Calculated properties

Crystal	Symmetry	Functional	Result
Sr<sub>2</sub>ClF<sub>3</sub>	P-3m1, no. 164	r2SCAN shifted to the HSE06 gap	direct absorption onset at α = 1 μm⁻¹ 7.63 eV; calculated E<sub>onset</sub> − E<sub>g</sub> 0.07 eV; direct absorption onset at α = 10 μm⁻¹ 8.26 eV; 589 nm absorption coefficient due to k-conserving transitions 0.00 per μm; maximum theoretical PV efficiency for a 0.5-micrometer-thick absorber (direct absorption only) 0.0 %
SrIrPtAl<sub>2</sub>	P4/nmm, no. 129	DFT (r2SCAN)	unscreened Drude ħω_p 4.48 eV; lowest bare plasma energy over all polarisations 3.10 eV; ħω of the lowest plasmon 14.12 eV; plasmonic FOM (−Re ε/Im ε) at 633 nm 0.28; total solar absorptance of an opaque surface 39 %; T<sub>lum</sub> (film thickness 10 nm) 24 %
BaSn<sub>2</sub>S<sub>3</sub>	Pm, no. 6	r2SCAN+rVV10	E<sub>form</sub> -1.15 eV/atom
Sr2Ag3Ga4Al	P-4m2	DFT (r2SCAN)	optical dielectric constant (real part, 633 nm) -7.9; imaginary part of the dielectric function at 633 nm 15
Pd<sub>6</sub>Au<sub>2</sub>Bi	C2/m, no. 12	DFT (r2SCAN)	6p-projected electron count per Bi site in the occupied bands 3.0; DOS-weighted average of E − E<sub>F</sub> over occupied Bi 6p states -4.56 eV
La<sub>4</sub>CoNi	P2<sub>1</sub>/m, no. 11	DFT (r2SCAN)	5d-projected electron count per La site in the occupied bands 2.3; DOS-weighted average of E − E<sub>F</sub> over occupied La 5d states -1.50 eV; 4f-projected electron count per La site in the occupied bands 0.2; DOS-weighted average of E − E<sub>F</sub> over occupied La 4f states -1.36 eV; 3d-projected electron count per Co site in the occupied bands 7.9; DOS-weighted average of E − E<sub>F</sub> over occupied Co 3d states -1.74 eV
C12H14O2	P-1	hybrid DFT (HSE06)	calculated energy band gap 5.68 eV
Pd<sub>2</sub>CuBi	Fm-3m, no. 225	DFT (r2SCAN)	C<sub>11</sub> 133 GPa; C<sub>12</sub> 126 GPa; C<sub>44</sub> 31.0 GPa
CaMg6In4	P-6m2	DFT (r2SCAN)	colour parameter L* 88; CIE a* -2; CIELAB b* -3; CIELAB chroma C* 3
CaRhGeSi<sub>2</sub>	I4mm, no. 107	DFT (r2SCAN)	3p-projected electron count per Si site in the occupied bands 2.8; DOS-weighted average of E − E<sub>F</sub> over occupied Si 3p states -3.84 eV
C<sub>22</sub>H<sub>20</sub>B<sub>2</sub>F<sub>8</sub>N<sub>4</sub>	P-1, no. 2	r2SCAN+rVV10	electron m* at 20° relative to [1−11] 0.98 m_e; electron m* at 28° relative to [10−1] 3.5 m_e; electron m* at 19° relative to [111] 19 m_e
Ba<sub>4</sub>SrFe<sub>5</sub>O<sub>15</sub>	P4/mmm, no. 123	r2SCAN+U	average Bader volume of Ba 19.8 Å³; average Bader volume of Sr 15.2 Å³; average Bader volume of Fe 7.1 Å³; average Bader volume of O 11.8 Å³